Computed values

## Ru_2 on F-terminated Si(100)-(2×1), one F per dimer atom, lowest form found, including any reaction with the surface
DFT (PBEsol) results
remark: the same calculation in r2SCAN+rVV10 missed its lab check; an atom lies within the surface; it reacts with the surface, and a lower structure may well be missing
−E_form per atom of the adsorbed cluster, relative to isolated adatoms (positive = stable): 0.16 eV
ΔE per atom relative to bulk metal: 1.23 eV
average energy per atom needed to remove all atoms of the cluster from the surface to vacuum as free atoms: 6.54 eV

## Pt_6/θ-TaN(0001)-Ta (clean surface, Ta-terminated), lowest form found, unreacted with the surface
r2SCAN+rVV10 results
remark: this method missed its lab check; a larger cell may hold a lower, longer shape; the program warned about an electronic state; the slab's magnetism may be an artefact
−E_form per atom of the adsorbed cluster, relative to isolated adatoms (positive = stable): -0.09 eV
adatom detachment energy (one atom, final state an isolated adatom): -0.55 eV
ΔE per atom relative to bulk metal: -1.31 eV
average energy per atom needed to remove all atoms of the cluster from the surface to vacuum as free atoms: 7.42 eV
splitting energy into 4-atom + 2-atom adsorbed clusters: -0.40 eV
splitting energy into 3-atom + 3-atom adsorbed clusters: -0.43 eV

## Cu_5 on clean Ti-terminated TiN(111), lowest form found, unreacted with the surface
DFT (PBEsol) results
remark: the same calculation in r2SCAN+rVV10 missed its lab check; a larger cell may hold a lower, longer shape; the program warned about an electronic state; the slab's magnetism may be an artefact
−E_form per atom of the adsorbed cluster, relative to isolated adatoms (positive = stable): 0.26 eV
adatom detachment energy (one atom, final state an isolated adatom): 0.37 eV

## supported Ir2 cluster on CH3-modified SiO2(101) (α-cristobalite phase, Si-CH3 density 4.9 nm⁻²), lowest form found, unreacted with the surface
DFT (PBEsol) results
remark: the same calculation in r2SCAN+rVV10 missed its lab check; rests on an intact structure that is metastable against reacting with the surface
−E_form per atom of the adsorbed cluster, relative to isolated adatoms (positive = stable): 2.62 eV
adatom detachment energy (one atom, final state an isolated adatom): 5.23 eV
ΔE per atom relative to bulk metal: 5.22 eV
average energy per atom needed to remove all atoms of the cluster from the surface to vacuum as free atoms: 3.16 eV

## a 2-atom W cluster on hydroxylated α-Al2O3(0001), with 15.3 bridging OH per nm², lowest form found, unreacted with the surface
r2SCAN+rVV10 results
remark: this method missed its lab check; may include a change of the surface itself; rests on an intact structure that is metastable against reacting with the surface
−E_form per atom of the adsorbed cluster, relative to isolated adatoms (positive = stable): 1.85 eV
adatom detachment energy (one atom, final state an isolated adatom): 3.70 eV
ΔE per atom relative to bulk metal: 5.59 eV
average energy per atom needed to remove all atoms of the cluster from the surface to vacuum as free atoms: 2.76 eV

## Pd_4 on Ru(0001)-(2×2)-O (0.25 ML, hcp sites), lowest form found, unreacted with the surface
DFT (PBEsol) results
remark: the same calculation in r2SCAN+rVV10 missed its lab check; a larger cell may hold a lower, longer shape; rests on an intact structure that is metastable against reacting with the surface
−E_form per atom of the adsorbed cluster, relative to isolated adatoms (positive = stable): 0.21 eV
adatom detachment energy (one atom, final state an isolated adatom): 0.26 eV
ΔE per atom relative to bulk metal: 0.57 eV
average energy per atom needed to remove all atoms of the cluster from the surface to vacuum as free atoms: 3.88 eV
splitting energy into 2-atom + 2-atom adsorbed clusters: 0.59 eV

## Sn_3 on single-layer MoS2, lowest form found, unreacted with the surface
rev-vdW-DF2 results
remark: the same calculation in r2SCAN+rVV10 missed its lab check
−E_form per atom of the adsorbed cluster, relative to isolated adatoms (positive = stable): 1.13 eV
adatom detachment energy (one atom, final state an isolated adatom): 1.73 eV